Computed values

When an O atom (neighbours Zn at 1.99 Å (which has 4 O), In at 2.13 Å (4 O), In at 2.26 Å (6 O), In at 2.38 Å (5 O); 2.69 Å from the defect) at interstitial H (charge 0; as H on metal; nearest metals In at 1.9 Å, Ga at 2.5 Å, In at 3.0 Å, Zn at 3.2 Å and In at 3.3 Å) in a-InGaZnO (In:Ga:Zn = 2:1:1) is calculated with r2SCAN (remark: a learned potential made the glass; the structure isn't a minimum in HSE06; this form is never the stable one in HSE06), the Fermi contact coupling A_iso of ¹⁷O is -20.4 MHz, the principal value of A(¹⁷O) with the smallest magnitude is 6.6 MHz, the ¹⁷O HFC tensor principal value of intermediate magnitude is 6.6 MHz and the principal value of A(¹⁷O) with the largest magnitude is -74.6 MHz. We ran LAK on r2SCAN geometries on an O atom (neighbours Zn at 1.98 Å (which has 4 O), Zn at 2.07 Å (5 O), Zn at 2.08 Å (4 O), In at 2.22 Å (5 O); H at 2.21 Å; 2.21 Å from the defect) at interstitial H (charge 0; as H on metal; nearest metals Zn at 1.7 Å, Zn at 2.0 Å, Zn at 2.2 Å, Zn at 2.7 Å and Zn at 2.8 Å) in amorphous indium zinc oxide with an atomic In:Zn ratio of 1:3 (remark: a learned potential made the glass; the structure isn't a minimum in HSE06; this form is never the stable one in HSE06) and found that its Fermi contact coupling A_iso of ¹⁷O is -68.0 MHz, its principal value of A(¹⁷O) with the smallest magnitude is -40.0 MHz, its ¹⁷O HFC tensor principal value of intermediate magnitude is -41.0 MHz and its principal value of A(¹⁷O) with the largest magnitude is -124 MHz. We ran r2SCAN on an O atom (neighbours Zn at 1.98 Å (which has 4 O), Zn at 1.99 Å (5 O), Zn at 2.04 Å (4 O), In at 2.20 Å (5 O); 2.46 Å from the defect) at interstitial H (charge 0; as H on metal; nearest metals Zn at 1.7 Å, In at 2.5 Å, Zn at 3.1 Å, In at 3.1 Å and In at 3.3 Å) in amorphous In-Ga-Zn oxide (In:Ga:Zn = 5:1:6) (remark: a learned potential made the glass; the structure isn't a minimum in HSE06; this form is never the stable one in HSE06) and found that its Fermi contact coupling A_iso of ¹⁷O is -38.1 MHz, its principal value of A(¹⁷O) with the smallest magnitude is -17.4 MHz, its ¹⁷O HFC tensor principal value of intermediate magnitude is -17.6 MHz and its principal value of A(¹⁷O) with the largest magnitude is -79.2 MHz. We ran r2SCAN on an O atom (neighbours Ga at 1.82 Å (which has 4 O), Ga at 1.83 Å (4 O), In at 2.20 Å (4 O); 3.16 Å from the defect) at an O vacancy (charge +1; the missing O was bonded to 1 In and 2 Ga; nearest metals In at 2.1 Å, Ga at 2.3 Å, Ga at 2.4 Å, In at 3.1 Å and Ga at 3.5 Å) in amorphous indium gallium oxide with an atomic In:Ga ratio of 1:2 (remark: not checked against measurements; a learned potential made the glass; this form is never the stable one in HSE06) and found that its Fermi contact coupling A_iso of ¹⁷O is -70.0 MHz, its principal value of A(¹⁷O) with the smallest magnitude is -61.2 MHz, its ¹⁷O HFC tensor principal value of intermediate magnitude is -61.2 MHz and its principal value of A(¹⁷O) with the largest magnitude is -87.7 MHz. When an O atom (neighbours Ga at 1.83 Å (which has 3 O), Zn at 1.92 Å (4 O), Zn at 1.97 Å (4 O); 3.63 Å from the defect) at an O vacancy holding one H (charge 0; as H on metal; the missing O was bonded to 1 Ga and 3 Zn; nearest metals Ga at 2.0 Å, Zn at 2.0 Å, Zn at 2.3 Å, Zn at 2.6 Å and Ga at 3.5 Å) in amorphous gallium zinc oxide with an atomic Ga:Zn ratio of 1:2 is calculated with HSE06 on r2SCAN geometries (remark: not checked against measurements; a learned potential made the glass; this form is never the stable one in HSE06), the Fermi contact coupling A_iso of ¹⁷O is -75.0 MHz, the principal value of A(¹⁷O) with the smallest magnitude is -61.0 MHz, the ¹⁷O HFC tensor principal value of intermediate magnitude is -62.0 MHz and the principal value of A(¹⁷O) with the largest magnitude is -101 MHz. When an O atom (neighbours Ga at 1.84 Å (which has 4 O), Ga at 1.87 Å (2 O), Ga at 1.89 Å (4 O); 2.82 Å from the defect) at an O vacancy holding one H (charge 0; as H on metal; the missing O was bonded to 3 Ga; nearest metals Ga at 1.6 Å, Ga at 1.8 Å, Ga at 2.3 Å, Ga at 3.4 Å and Ga at 3.5 Å) in amorphous gallium zinc oxide with an atomic Ga:Zn ratio of 5:1 is calculated with r2SCAN (remark: not checked against measurements; a learned potential made the glass; this form is never the stable one in HSE06), the Fermi contact coupling A_iso of ¹⁷O is -49.1 MHz, the principal value of A(¹⁷O) with the smallest magnitude is -42.2 MHz, the ¹⁷O HFC tensor principal value of intermediate magnitude is -42.6 MHz and the principal value of A(¹⁷O) with the largest magnitude is -62.6 MHz. We ran LAK on r2SCAN geometries on an O atom (neighbours Ga at 1.91 Å (which has 5 O), Zn at 1.91 Å (4 O), Ga at 1.92 Å (4 O); 3.11 Å from the defect) at an O vacancy (charge +1; the missing O was bonded to 1 In, 1 Ga and 2 Zn; nearest metals Zn at 1.6 Å, Ga at 1.9 Å, Zn at 2.3 Å, In at 3.0 Å and Ga at 3.2 Å) in InGaZnO4 in the amorphous phase (remark: not checked against measurements; a learned potential made the glass; the structure isn't a minimum in HSE06; this form is never the stable one in HSE06) and found that its Fermi contact coupling A_iso of ¹⁷O is -70.0 MHz, its principal value of A(¹⁷O) with the smallest magnitude is -54.0 MHz, its ¹⁷O HFC tensor principal value of intermediate magnitude is -54.0 MHz and its principal value of A(¹⁷O) with the largest magnitude is -103 MHz. We ran LAK on r2SCAN geometries on an O atom (neighbours Ga at 1.88 Å (which has 4 O), Ga at 1.91 Å (4 O), Ga at 1.92 Å (4 O); 2.91 Å from the defect) at an O vacancy (charge +1; the missing O was bonded to 1 Ga and 2 Zn; nearest metals Ga at 1.6 Å, Zn at 1.6 Å, Zn at 2.5 Å, Ga at 3.3 Å and Ga at 3.3 Å) in amorphous gallium zinc oxide with an atomic Ga:Zn ratio of 1:1 (remark: not checked against measurements; a learned potential made the glass; this form is never the stable one in HSE06) and found that its Fermi contact coupling A_iso of ¹⁷O is -92.0 MHz, its principal value of A(¹⁷O) with the smallest magnitude is -80.0 MHz, its ¹⁷O HFC tensor principal value of intermediate magnitude is -81.0 MHz and its principal value of A(¹⁷O) with the largest magnitude is -116 MHz. We ran LAK on r2SCAN geometries on an O atom (neighbours Zn at 2.01 Å (which has 4 O), In at 2.18 Å (4 O), In at 2.22 Å (5 O), In at 2.25 Å (6 O); 3.3 Å from the defect) at an O vacancy (charge +1; the missing O was bonded to 2 In and 2 Zn; nearest metals Zn at 2.0 Å, In at 2.1 Å, In at 2.4 Å, Zn at 2.8 Å and In at 3.4 Å) in amorphous In-Ga-Zn oxide (In:Ga:Zn = 2:1:3) (remark: not checked against measurements; a learned potential made the glass; it may ionize in a larger cell; this form is never the stable one in HSE06) and found that its Fermi contact coupling A_iso of ¹⁷O is -115 MHz, its principal value of A(¹⁷O) with the smallest magnitude is -105 MHz, its ¹⁷O HFC tensor principal value of intermediate magnitude is -105 MHz and its principal value of A(¹⁷O) with the largest magnitude is -135 MHz. We ran LAK on r2SCAN geometries on an O atom (neighbours Ga at 1.80 Å (which has 4 O), Ga at 1.83 Å (4 O), In at 2.32 Å (4 O); 2.3 Å from the defect) at an O vacancy (charge +1; the missing O was bonded to 1 In and 2 Ga; nearest metals In at 1.2 Å, Ga at 2.6 Å, Ga at 3.1 Å, Ga at 3.3 Å and Zn at 3.4 Å) in a-InGaZnO (In:Ga:Zn = 1:4:1) (remark: not checked against measurements; a learned potential made the glass; this form is never the stable one in HSE06) and found that its Fermi contact coupling A_iso of ¹⁷O is -70.0 MHz, its principal value of A(¹⁷O) with the smallest magnitude is -59.9 MHz, its ¹⁷O HFC tensor principal value of intermediate magnitude is -60.4 MHz and its principal value of A(¹⁷O) with the largest magnitude is -89.8 MHz. We ran LAK on r2SCAN geometries on an O atom (neighbours Ga at 1.86 Å (which has 4 O), Ga at 1.86 Å (4 O), Ga at 1.99 Å (4 O); 2.73 Å from the defect) at an O vacancy (charge +1; the missing O was bonded to 2 Ga and 1 Zn; nearest metals Zn at 1.6 Å, Ga at 1.7 Å, Ga at 3.1 Å, Ga at 3.3 Å and Ga at 3.3 Å) in amorphous gallium zinc oxide with an atomic Ga:Zn ratio of 2:1 (remark: not checked against measurements; a learned potential made the glass; this form is never the stable one in HSE06) and found that its Fermi contact coupling A_iso of ¹⁷O is -115 MHz, its principal value of A(¹⁷O) with the smallest magnitude is -106 MHz, its ¹⁷O HFC tensor principal value of intermediate magnitude is -106 MHz and its principal value of A(¹⁷O) with the largest magnitude is -134 MHz. When an O atom (neighbours Zn at 1.98 Å (which has 4 O), In at 2.13 Å (4 O), In at 2.26 Å (6 O), In at 2.34 Å (5 O); 2.13 Å from the defect) at an O vacancy holding one H (charge 0; as H on metal; the missing O was bonded to 1 In, 1 Ga and 2 Zn; nearest metals Zn at 1.9 Å, Ga at 2.0 Å, In at 2.1 Å, Zn at 2.3 Å and Zn at 3.4 Å) in a-InGaZnO (In:Ga:Zn = 1:1:2) is calculated with r2SCAN (remark: not checked against measurements; a learned potential made the glass; it may ionize in a larger cell; this form is never the stable one in HSE06), the Fermi contact coupling A_iso of ¹⁷O is -61.5 MHz, the principal value of A(¹⁷O) with the smallest magnitude is -50.0 MHz, the ¹⁷O HFC tensor principal value of intermediate magnitude is -50.1 MHz and the principal value of A(¹⁷O) with the largest magnitude is -84.5 MHz. We ran LAK on r2SCAN geometries on an O atom (neighbours Ga at 1.84 Å (which has 3 O), Ga at 1.93 Å (5 O), Zn at 2.10 Å (4 O), Zn at 2.17 Å (4 O); 2.33 Å from the defect) at an O vacancy (charge +1; the missing O was bonded to 1 Ga and 3 Zn; nearest metals Ga at 1.7 Å, Zn at 1.9 Å, Zn at 2.5 Å, Zn at 2.7 Å and Ga at 3.2 Å) in amorphous gallium zinc oxide with an atomic Ga:Zn ratio of 1:5 (remark: not checked against measurements; a learned potential made the glass; this form is never the stable one in HSE06) and found that its Fermi contact coupling A_iso of ¹⁷O is -62.0 MHz, its principal value of A(¹⁷O) with the smallest magnitude is -49.2 MHz, its ¹⁷O HFC tensor principal value of intermediate magnitude is -49.2 MHz and its principal value of A(¹⁷O) with the largest magnitude is -87.6 MHz. We ran HSE06 on r2SCAN geometries on an O atom (neighbours Zn at 1.90 Å (which has 4 O), Zn at 1.94 Å (4 O), Zn at 1.99 Å (4 O), Zn at 2.27 Å (4 O); 2.21 Å from the defect) at an O vacancy (charge +1; the missing O was bonded to 1 Ga and 3 Zn; nearest metals Zn at 1.7 Å, Zn at 2.0 Å, Zn at 2.6 Å, Ga at 2.7 Å and Ga at 3.4 Å) in a-InGaZnO (In:Ga:Zn = 1:3:6) (remark: not checked against measurements; a learned potential made the glass; this form is never the stable one in HSE06) and found that its Fermi contact coupling A_iso of ¹⁷O is -70.7 MHz, its principal value of A(¹⁷O) with the smallest magnitude is -62.9 MHz, its ¹⁷O HFC tensor principal value of intermediate magnitude is -63.3 MHz and its principal value of A(¹⁷O) with the largest magnitude is -86.0 MHz. We ran r2SCAN on an O atom (neighbours Ga at 1.81 Å (which has 3 O), Ga at 1.96 Å (5 O), In at 2.19 Å (5 O); 3.11 Å from the defect) at an O vacancy (charge +1; the missing O was bonded to 1 In and 2 Ga; nearest metals Ga at 1.8 Å, Ga at 1.9 Å, In at 2.3 Å, In at 3.5 Å and Ga at 3.6 Å) in amorphous indium gallium oxide with an atomic In:Ga ratio of 1:1 (remark: not checked against measurements; a learned potential made the glass; this form is never the stable one in HSE06) and found that its Fermi contact coupling A_iso of ¹⁷O is -36.9 MHz, its principal value of A(¹⁷O) with the smallest magnitude is -26.9 MHz, its ¹⁷O HFC tensor principal value of intermediate magnitude is -27.4 MHz and its principal value of A(¹⁷O) with the largest magnitude is -56.3 MHz. When an O atom (neighbours Ga at 1.97 Å (which has 5 O), In at 2.09 Å (6 O), In at 2.10 Å (5 O); 3.15 Å from the defect) at an O vacancy (charge +1; the missing O was bonded to 3 In; nearest metals In at 1.9 Å, In at 2.1 Å, In at 2.3 Å, In at 3.4 Å and In at 3.4 Å) in amorphous indium gallium oxide with an atomic In:Ga ratio of 2:1 is calculated with LAK on r2SCAN geometries (remark: not checked against measurements; a learned potential made the glass; this form is never the stable one in HSE06), the Fermi contact coupling A_iso of ¹⁷O is -57.2 MHz, the principal value of A(¹⁷O) with the smallest magnitude is -44.5 MHz, the ¹⁷O HFC tensor principal value of intermediate magnitude is -44.9 MHz and the principal value of A(¹⁷O) with the largest magnitude is -82.2 MHz. When an O atom (neighbours Ga at 1.88 Å (which has 4 O), Ga at 1.95 Å (4 O), In at 2.29 Å (7 O), In at 2.58 Å (5 O); 3.02 Å from the defect) at an O vacancy holding one H (charge 0; as H on metal; the missing O was bonded to 1 In and 2 Ga; nearest metals Ga at 1.9 Å, In at 2.1 Å, Ga at 2.1 Å, Ga at 3.1 Å and Ga at 3.6 Å) in amorphous indium gallium oxide with an atomic In:Ga ratio of 1:5 is calculated with LAK on r2SCAN geometries (remark: not checked against measurements; a learned potential made the glass; this form is never the stable one in HSE06), the Fermi contact coupling A_iso of ¹⁷O is -111 MHz, the principal value of A(¹⁷O) with the smallest magnitude is -95.0 MHz, the ¹⁷O HFC tensor principal value of intermediate magnitude is -95.0 MHz and the principal value of A(¹⁷O) with the largest magnitude is -143 MHz. We ran HSE06 on r2SCAN geometries on an O atom (neighbours Ga at 1.96 Å (which has 5 O), Zn at 2.10 Å (5 O), In at 2.13 Å (5 O), Ga at 2.20 Å (4 O); 1.94 Å from the defect) at an O vacancy (charge +1; the missing O was bonded to 1 In and 2 Ga; nearest metals Ga at 1.7 Å, Ga at 1.9 Å, In at 2.6 Å, Ga at 3.1 Å and Zn at 3.4 Å) in a-InGaZnO (In:Ga:Zn = 2:1:2) (remark: not checked against measurements; a learned potential made the glass; this form is never the stable one in HSE06) and found that its Fermi contact coupling A_iso of ¹⁷O is -38.8 MHz, its principal value of A(¹⁷O) with the smallest magnitude is -29.1 MHz, its ¹⁷O HFC tensor principal value of intermediate magnitude is -29.2 MHz and its principal value of A(¹⁷O) with the largest magnitude is -58.0 MHz. When an O atom (neighbours Ga at 1.89 Å (which has 4 O), In at 2.20 Å (5 O), In at 2.24 Å (5 O); 2.34 Å from the defect) at an O vacancy (charge +1; the missing O was bonded to 3 In; nearest metals In at 2.0 Å, In at 2.2 Å, In at 2.8 Å, Ga at 3.3 Å and Ga at 3.9 Å) in a-InGaZnO (In:Ga:Zn = 1:2:1) is calculated with r2SCAN (remark: not checked against measurements; a learned potential made the glass; this form is never the stable one in HSE06), the Fermi contact coupling A_iso of ¹⁷O is -76.7 MHz, the principal value of A(¹⁷O) with the smallest magnitude is -67.0 MHz, the ¹⁷O HFC tensor principal value of intermediate magnitude is -67.1 MHz and the principal value of A(¹⁷O) with the largest magnitude is -96.0 MHz. When an O atom (neighbours Zn at 2.02 Å (which has 4 O), In at 2.20 Å (5 O), In at 2.26 Å (4 O), In at 2.28 Å (6 O); 2.2 Å from the defect) at an O vacancy (charge +1; the missing O was bonded to 3 In and 1 Ga; nearest metals In at 1.6 Å, Ga at 2.0 Å, In at 2.5 Å, In at 2.7 Å and Zn at 3.3 Å) in a-InGaZnO (In:Ga:Zn = 3:2:1) is calculated with HSE06 on r2SCAN geometries (remark: not checked against measurements; a learned potential made the glass; it may ionize in a larger cell; this form is never the stable one in HSE06), the Fermi contact coupling A_iso of ¹⁷O is -108 MHz, the principal value of A(¹⁷O) with the smallest magnitude is -104 MHz, the ¹⁷O HFC tensor principal value of intermediate magnitude is -105 MHz and the principal value of A(¹⁷O) with the largest magnitude is -115 MHz. We ran HSE06 on r2SCAN geometries on an O atom (neighbours Zn at 1.96 Å (which has 5 O), In at 2.19 Å (5 O), In at 2.22 Å (6 O), In at 2.41 Å (5 O); 2.69 Å from the defect) at interstitial H (charge 0; as H on metal; nearest metals In at 2.4 Å, Zn at 2.7 Å, Zn at 2.8 Å, Zn at 3.0 Å and In at 3.1 Å) in a-InGaZnO (In:Ga:Zn = 3:1:2) (remark: a learned potential made the glass; the structure isn't a minimum in HSE06; this form is never the stable one in HSE06) and found that its Fermi contact coupling A_iso of ¹⁷O is -6.9 MHz, its principal value of A(¹⁷O) with the smallest magnitude is 1.7 MHz, its ¹⁷O HFC tensor principal value of intermediate magnitude is 2.0 MHz and its principal value of A(¹⁷O) with the largest magnitude is -24.5 MHz. We ran r2SCAN on an O atom (neighbours Zn at 2.02 Å (which has 4 O), In at 2.21 Å (6 O), In at 2.22 Å (6 O), In at 2.22 Å (6 O); 2.7 Å from the defect) at an O vacancy holding two H (charge +1; as two H on metals; the missing O was bonded to 3 In; nearest metals In at 2.1 Å, In at 2.1 Å, In at 2.2 Å, Zn at 3.3 Å and Zn at 3.4 Å) in amorphous indium zinc oxide with an atomic In:Zn ratio of 5:1 (remark: a learned potential made the glass; the structure isn't a minimum in HSE06; this form is never the stable one in HSE06) and found that its Fermi contact coupling A_iso of ¹⁷O is -25.6 MHz, its principal value of A(¹⁷O) with the smallest magnitude is -10.5 MHz, its ¹⁷O HFC tensor principal value of intermediate magnitude is -10.8 MHz and its principal value of A(¹⁷O) with the largest magnitude is -55.6 MHz. When an O atom (neighbours Ga at 1.87 Å (which has 4 O), Zn at 1.99 Å (5 O), In at 2.13 Å (4 O); 5.29 Å from the defect) at an O vacancy (charge +1; the missing O was bonded to 2 Ga and 1 Zn; nearest metals Zn at 2.0 Å, Ga at 2.3 Å, Ga at 2.4 Å, Ga at 3.0 Å and In at 3.4 Å) in a-InGaZnO (In:Ga:Zn = 1:3:2) is calculated with r2SCAN (remark: not checked against measurements; a learned potential made the glass; this form is never the stable one in HSE06), the Fermi contact coupling A_iso of ¹⁷O is -98.0 MHz, the principal value of A(¹⁷O) with the smallest magnitude is -80.0 MHz, the ¹⁷O HFC tensor principal value of intermediate magnitude is -81.0 MHz and the principal value of A(¹⁷O) with the largest magnitude is -134 MHz. When an O atom (neighbours Ga at 1.83 Å (which has 4 O), Ga at 1.87 Å (4 O), Ga at 1.90 Å (4 O); 2.7 Å from the defect) at interstitial H (charge 0; as a hydroxyl; nearest metals Ga at 2.1 Å, Ga at 2.5 Å, Ga at 2.6 Å, Ga at 3.0 Å and Ga at 3.0 Å) in Ga2O3 in the amorphous phase is calculated with LAK on r2SCAN geometries (remark: not checked against measurements; a learned potential made the glass; it may ionize in a larger cell; this form is never the stable one in HSE06), the Fermi contact coupling A_iso of ¹⁷O is -108 MHz, the principal value of A(¹⁷O) with the smallest magnitude is -98.0 MHz, the ¹⁷O HFC tensor principal value of intermediate magnitude is -99.0 MHz and the principal value of A(¹⁷O) with the largest magnitude is -127 MHz.